La2RhZn3 (Pmm2)
functional: r2SCAN meta-GGA
permittivity at 633 nm (ε1): -8.6
permittivity at 633 nm (ε2): 14

SrCu5Zn7 (Imm2)
functional: r2SCAN meta-GGA
permittivity at 633 nm (ε1): -17
permittivity at 633 nm (ε2): 13

Zr2NiPtCu2In2 (P-4m2)
functional: r2SCAN meta-GGA
permittivity at 633 nm (ε1): 3.4
permittivity at 633 nm (ε2): 15

orthorhombic Pt3Pd2Mo (No. 65)
functional: r2SCAN meta-GGA
permittivity at 633 nm (ε1): -13
permittivity at 633 nm (ε2): 47

tetragonal CdPt5Ge (No. 123)
functional: r2SCAN meta-GGA
permittivity at 633 nm (ε1): -4.5
permittivity at 633 nm (ε2): 26

CuPt-type AgPd
functional: r2SCAN meta-GGA
permittivity at 633 nm (ε1): -6.8
permittivity at 633 nm (ε2): 15

orthorhombic CuIrSc3 (No. 63)
functional: r2SCAN meta-GGA
permittivity at 633 nm (ε1): -2.8
permittivity at 633 nm (ε2): 11

BaSr2Al6 (P6/mmm)
functional: r2SCAN meta-GGA
permittivity at 633 nm (ε1): 0.39
permittivity at 633 nm (ε2): 6.7

trigonal Zn2Rh3Sc (No. 164)
functional: r2SCAN meta-GGA
permittivity at 633 nm (ε1): -3.1
permittivity at 633 nm (ε2): 19

Ba2InSbAs (P21/m)
functional: r2SCAN+rVV10
permittivity at 633 nm (ε1): 10
permittivity at 633 nm (ε2): 10

Ag3Ga2Al6 (R-3m)
functional: r2SCAN meta-GGA
permittivity at 633 nm (ε1): -41
permittivity at 633 nm (ε2): 28

Ni2IrSi (Fmmm)
functional: r2SCAN meta-GGA
permittivity at 633 nm (ε1): 2.4
permittivity at 633 nm (ε2): 26

orthorhombic NbHfC (No. 31)
functional: r2SCAN meta-GGA
permittivity at 633 nm (ε1): 4.3
permittivity at 633 nm (ε2): 17

hexagonal ZnPd3Mg5 (No. 193)
functional: r2SCAN meta-GGA
permittivity at 633 nm (ε1): -16
permittivity at 633 nm (ε2): 10

tetragonal CuIrGe4 (No. 140)
functional: r2SCAN meta-GGA
permittivity at 633 nm (ε1): 10
permittivity at 633 nm (ε2): 33

tetragonal Pd2NiCo (No. 123)
functional: r2SCAN meta-GGA
permittivity at 633 nm (ε1): -17
permittivity at 633 nm (ε2): 23

CoAl2Si2 (C2/m)
functional: r2SCAN meta-GGA
permittivity at 633 nm (ε1): 9.2
permittivity at 633 nm (ε2): 27

cubic GaCuPtCo (No. 216)
functional: r2SCAN meta-GGA
permittivity at 633 nm (ε1): -9.3
permittivity at 633 nm (ε2): 13

Zr4Ge2CN (P-3m1)
functional: r2SCAN meta-GGA
permittivity at 633 nm (ε1): 1.8
permittivity at 633 nm (ε2): 17

tetragonal Ru5Ta2MgB2 (No. 127)
functional: r2SCAN meta-GGA
permittivity at 633 nm (ε1): 18
permittivity at 633 nm (ε2): 22

PdCu6Au (P4/mmm)
functional: r2SCAN meta-GGA
permittivity at 633 nm (ε1): -13
permittivity at 633 nm (ε2): 13

tetragonal Sn2MgCaBa (No. 119)
functional: r2SCAN meta-GGA
permittivity at 633 nm (ε1): 8.9
permittivity at 633 nm (ε2): 16

La2ScPt4Al3 (P-4m2)
functional: r2SCAN meta-GGA
permittivity at 633 nm (ε1): -2.0
permittivity at 633 nm (ε2): 14

orthorhombic Sn2GaIn2Mg (No. 72)
functional: r2SCAN meta-GGA
permittivity at 633 nm (ε1): -26
permittivity at 633 nm (ε2): 32

orthorhombic Sn2AlAu2 (No. 36)
functional: r2SCAN meta-GGA
permittivity at 633 nm (ε1): -7.2
permittivity at 633 nm (ε2): 23

tetragonal Ag4SeF3 (No. 139)
functional: r2SCAN meta-GGA
permittivity at 633 nm (ε1): 1.4
permittivity at 633 nm (ε2): 1.4

orthorhombic In11Mg3 (No. 71)
functional: r2SCAN meta-GGA
permittivity at 633 nm (ε1): -36
permittivity at 633 nm (ε2): 22

tetragonal Zn2Pd2La (No. 139)
functional: r2SCAN meta-GGA
permittivity at 633 nm (ε1): -5.4
permittivity at 633 nm (ε2): 10

rhombohedral AmCsTe2 (No. 166)
functional: r2SCAN+rVV10
permittivity at 633 nm (ε1): 5.5
permittivity at 633 nm (ε2): 3.3

monoclinic Rh2Ca2Sr3 (No. 12)
functional: r2SCAN meta-GGA
permittivity at 633 nm (ε1): -4.3
permittivity at 633 nm (ε2): 13

hexagonal AlGa4Mg (No. 191)
functional: r2SCAN meta-GGA
permittivity at 633 nm (ε1): -49
permittivity at 633 nm (ε2): 16

monoclinic Ga4Zn7Y3 (No. 12)
functional: r2SCAN meta-GGA
permittivity at 633 nm (ε1): -3.7
permittivity at 633 nm (ε2): 26